DFT results

Formula & Case & Method & Remark & ΔE_removal at the most favorable site found, with any ligands drawn from the surface [eV] \\
\hline
Si(100)-(2×1), with one H on each dimer atom, after replacing 3.4 H per nm² by F & removal of one surface atom as SiF4(g), 1.18 nm² cell & r2SCAN+rVV10 & not checked against measurements; an upper bound & 5.02 \\
HCl-covered AlN(10-10) (3.2 HCl/nm², initially bare) & removal of one surface atom as NH3(g), surface unit cell of 0.93 nm² & HSE06//r2SCAN+rVV10 & not checked against measurements; an upper bound & 5.77 \\
initially bare a-InGaZnO4 after replacement of 7.7 O/nm² with Cl (2 Cl per O replaced) & removal of one surface atom as InCl3(g), surface unit cell of 1.16 nm² & rev-vdW-DF2//r2SCAN+rVV10 & not checked against measurements; a rebuilt layer, which a real surface needn't reach; an upper bound; one patch of a glass that a learned potential made & 1.15 \\
HfO2 (amorphous, initially bare) after HCl adsorption to a surface coverage of 15.1 per square nanometer & removal of one surface atom as HfCl4(g), surface unit cell of 1.20 nm² & rev-vdW-DF2//r2SCAN+rVV10 & not checked against measurements; a rebuilt layer, which a real surface needn't reach; an upper bound; one patch of a glass that a learned potential made & 1.33 \\
hydroxylated α-Al2O3(0001) with 15.3 × 10¹⁴ bridging OH cm⁻² and 5.8 × 10¹⁴ adsorbed HCl cm⁻² & removal of one surface atom as AlCl3(g), surface unit cell of 1.37 nm² & rev-vdW-DF2//r2SCAN+rVV10 & not checked against measurements; an upper bound & 3.62 \\
Mo(100) + 10.1 F/nm² (adsorbed on the bare surface) & removal of one surface atom as Mo(g), surface unit cell of 0.79 nm² & r2SCAN+rVV10 & not checked against measurements; an upper bound; r2SCAN+rVV10's magnetism here may be an artefact & 7.46 \\
Cu(100) + 15.8 Br/nm² (adsorbed on the bare surface) & removal of one surface atom as CuBr(g), surface unit cell of 1.01 nm² & RPBE//r2SCAN+rVV10 & not checked against measurements; a rebuilt layer, which a real surface needn't reach; an upper bound & 1.20 \\
Al(110) + 13.3 S/nm² (adsorbed on the bare surface) & removal of one surface atom as Al(g), surface unit cell of 0.90 nm² & r2SCAN+rVV10 & not checked against measurements; a rebuilt layer, which a real surface needn't reach; an upper bound & 4.50 \\
(10-10) surface of wurtzite ZnO with 6.0 HF per nm² adsorbed on the bare surface & removal of one surface atom as H2O(g), surface unit cell of 1.34 nm² & HSE06//r2SCAN+rVV10 & not checked against measurements; a rebuilt layer, which a real surface needn't reach; an upper bound & 1.28 \\
initially bare C-type (bixbyite) In2O3(111) after HBr adsorption to a surface coverage of 6.8 per square nanometer & removal of one surface atom as H2O(g), surface unit cell of 1.78 nm² & HSE06//r2SCAN+rVV10 & not checked against measurements; a rebuilt layer, which a real surface needn't reach; an upper bound & 0.27 \\
HCl-dosed hydroxylated m-ZrO2(-111), 4.5 bridging OH/nm² before dosing and 4.5 HCl/nm² adsorbed & removal of one surface atom as H2O(g), surface unit cell of 1.33 nm² & r2SCAN+rVV10 & not checked against measurements; a rebuilt layer, which a real surface needn't reach; an upper bound & 1.28 \\
rearranged configuration of a-SiO2 with free surface OH after HCl adsorption at 2.8 molecules/nm² & removal of one surface atom as H2O(g), surface unit cell of 1.45 nm² & HSE06//r2SCAN+rVV10 & not checked against measurements; a rebuilt layer, which a real surface needn't reach; an upper bound; one patch of a glass that a learned potential made & 0.52 \\
HCl/β-Ga2O3(010) (reconstructed, initially bare, HCl coverage 5.1 nm⁻²) & removal of one surface atom as H2O(g), surface unit cell of 1.37 nm² & r2SCAN+rVV10 & not checked against measurements; a rebuilt layer, which a real surface needn't reach; an upper bound & 2.51 \\
hydroxylated (111) surface of MgO bearing 13.1 bridging OH groups per nm², following uptake of 6.6 HF molecules per nm² & removal of one surface atom as MgF2(g), surface unit cell of 0.92 nm² & r2SCAN+rVV10 & not checked against measurements; a rebuilt layer, which a real surface needn't reach; an upper bound & 5.84 \\
initially clean TiN(100) after adsorption of 11.2 Cl atoms per nm² & removal of one surface atom as TiCl4(g), surface unit cell of 0.71 nm² & rev-vdW-DF2//r2SCAN+rVV10 & not checked against measurements; a rebuilt layer, which a real surface needn't reach; an upper bound & 1.31 \\
Si0.5Ge0.5(100)-(2×1) bearing one H on each dimer atom, following adsorption of 1.6 HF per square nanometre & removal of one surface atom as SiF2(g), surface unit cell of 1.23 nm² & r2SCAN+rVV10 & not checked against measurements; a rebuilt layer, which a real surface needn't reach; an upper bound; one random arrangement of the alloy & 3.34 \\
HBr-treated TiO2 anatase (101) (bare before treatment, 1.7 HBr/nm² adsorbed) & removal of one surface atom as H2O(g), surface unit cell of 1.16 nm² & r2SCAN+rVV10 & not checked against measurements; an upper bound & 2.29 \\
initially bare bixbyite-type Y2O3(111) after O → 2 Cl exchange at 6.2 O sites per nm² & removal of one surface atom as YCl3(g), surface unit cell of 1.94 nm² & r2SCAN+rVV10 & not checked against measurements; a rebuilt layer, which a real surface needn't reach; an upper bound & 2.40 \\
W(110) + 21.2 O/nm² (adsorbed on the bare surface) & removal of one surface atom as WO3(g), surface unit cell of 0.85 nm² & RPBE//r2SCAN+rVV10 & not checked against measurements; a rebuilt layer, which a real surface needn't reach; an upper bound; this coverage is unstable against its neighbours, or a lower structure was missed & 3.59 \\
HF-covered GaN(10-10) (9.1 HF/nm², initially bare) & removal of one surface atom as NH3(g), surface unit cell of 0.99 nm² & HSE06//r2SCAN+rVV10 & not checked against measurements; a rebuilt layer, which a real surface needn't reach; an upper bound & 1.69 \\
initially bare NiAl(110), after adsorbing 13.0 O per nm² & removal of one surface atom as NiO(g), 0.92 nm² cell & RPBE//r2SCAN+rVV10 & not checked against measurements; a rebuilt layer, which a real surface needn't reach; an upper bound; r2SCAN+rVV10's magnetism here may be an artefact & 5.87 \\
hydroxylated rutile SnO2(110), with 4.7 terminal OH and 4.7 bridging OH per nm², after replacing 7.0 OH per nm² by Cl & removal of one surface atom as SnCl4(g), surface unit cell of 1.29 nm² & HSE06//r2SCAN+rVV10 & not checked against measurements; an upper bound; sensitive to the slab's thickness & 4.37 \\
initially unpassivated, dimerized germanium (100) in the buckled p(2×2) structure, after adsorbing 12.5 chlorine atoms per nm² & removal of one surface atom as GeCl2(g), surface unit cell of 1.28 nm² & r2SCAN+rVV10 & not checked against measurements; a rebuilt layer, which a real surface needn't reach; an upper bound & 1.84 \\
monolayer MoS2, after replacing 8.6 S per nm² by 2 O each & removal of one surface atom as SO2(g), 1.40 nm² cell & rev-vdW-DF2//r2SCAN+rVV10 & not checked against measurements; a rebuilt layer, which a real surface needn't reach; an upper bound & 0.16 \\
F-exchanged β-Si3N4(0001) (initially 6.0 NH2 and 6.0 NH per nm², 4.0 NH2 per nm² replaced by F) & removal of one surface atom as SiF4(g), surface unit cell of 1.50 nm² & RPBE//r2SCAN+rVV10 & not checked against measurements; an upper bound & 10.17 \\
H/NiSi(010) (coverage 14.2 atoms nm⁻², clean starting surface, Pnma cell with b shortest) & removal of one surface atom as Ni(g), surface unit cell of 1.13 nm² & rev-vdW-DF2//r2SCAN+rVV10 & not checked against measurements; a rebuilt layer, which a real surface needn't reach; an upper bound; the starting surface has a lower form & 5.96 \\